First-principles data

Task: estimate the G₀W₀@r2SCAN + r2SCAN relaxation energies result for Pt_i in rhombohedral FOY [R-3m, rhombohedral] (remark: a lower state may be missing; spin-orbit coupling matters here, and is left out; less sure for a partly filled d or f shell; the host's gap may be too narrow; not converged with the cell's size; not checked against measurements).
Answer: ε(2+/0) − Ev 3.32 eV

Q: What does r²SCAN give for Cr_B in cubic BN (total magnetic moment 4 μB for q = -1 and 5 μB for q = -2) (remark: this method missed its lab check)?
A: The ε(-/2-) − Ev is 4.99 eV and the Ec − ε(-/2-) is 0.01 eV.

Q: What does r²SCAN give for B_i in C [Fd-3m, cubic] (overall spin moment 0 μB when the defect charge is -1, 1 μB when it is -2, metastable arrangement when it is -1) (remark: the same atoms are lower as another defect; one charge would lose its carrier to a band; this method missed its lab check)?
A: The ε(-/2-) − Ev is 4.38 eV and the Ec − ε(-/2-) is -0.03 eV.

Task: estimate the r²SCAN result for N_O-Sn_Ga in monoclinic Ga2O3 (global-minimum configuration found for each charge state) (remark: the pair may not be bound; not checked against measurements).
Answer: ε(2+/+) − Ev 0.08 eV, d(ET − EV)/dp, +2/+1 level -11 meV/GPa and d(EC − ET)/dp, +2/+1 level 56 meV/GPa

Task: estimate the DD-RSH-CAM + a hydrogenic model with r2SCAN's band mass result for Cl_Se in ordered Mg0.125Zn0.875Se [F-43m, cubic] (ordered alloy, 16e site, 3 Zn + 1 Mg neighbours at a mean 2.47 Å) (remark: this method missed its lab check).
Answer: ε(+/0) − Ev 3.18 eV and Ec − ε(+/0) 0.02 eV

Q: What does HSE give for O on C's site next to a vacancy of C in 4H-SiC [P63mc] (on the hexagonal site of C and the quasi-cubic site of C, net spin 0 μB at charge +2 and 1 μB at charge +1)?
A: The ε(2+/+) − Ev is 1.29 eV and the Ec − ε(2+/+) is 1.85 eV.

Task: estimate the DD-r2SCAN result for Co on Al's site in alpha-Al2O3 [R-3c] (net spin 3 μB at charge -1 and 2 μB at charge -2).
Answer: ε(-/2-) − Ev 8.11 eV and Ec − ε(-/2-) 2.04 eV

Task: estimate the r²SCAN result for Co_Ge in rutile GeO2 (total magnetic moment 1 μB for q = 0 and 0 μB for q = -1) (remark: a lower electronic state was found; this method missed its lab check).
Answer: ε(0/-) − Ev 0.83 eV and Ec − ε(0/-) 1.68 eV

Q: What does r²SCAN give for Si_Al-V_N in wurtzite AlN [P6_3mc, hexagonal] (total magnetic moment 0 μB for q = -2 and 1 μB for q = -3) (remark: one charge is never the lowest (negative U); this method missed its lab check)?
A: The ε(2-/3-) − Ev is 4.50 eV and the Ec − ε(2-/3-) is 0.40 eV.

Q: What does HSE give for W_i in α-MoO3 (remark: a lower state may be missing; spin-orbit coupling matters here, and is left out; less sure for a partly filled d or f shell; a charge may not be stable; the host's gap is unsure; a less sure level; this method missed its lab check)?
A: The ε(+/0) − Ev is 2.78 eV and the Ec − ε(+/0) is 0.74 eV.

Q: What does r²SCAN give for S_O-Ta_Hf in monoclinic HfO2 [P2_1/c, monoclinic] (global-minimum configuration found for each charge state) (remark: not checked against measurements)?
A: The ε(0/-) − Ev is 4.07 eV, the d(ET − EV)/dp, 0/-1 level is 18 meV/GPa and the d(EC − ET)/dp, 0/-1 level is -13 meV/GPa.

Q: What does DD-RSH-CAM give for Bi incorporated on the Al sublattice in ordered Ga₀.₇₅Al₀.₂₅P [P4̄3m] (atomically ordered alloy) (remark: spin-orbit coupling matters here, and is left out)?
A: The ε(2+/+) − Ev is 0.78 eV, the Ec − ε(2+/+) is 1.60 eV, the ε(+/0) − Ev is 1.33 eV and the Ec − ε(+/0) is 1.05 eV.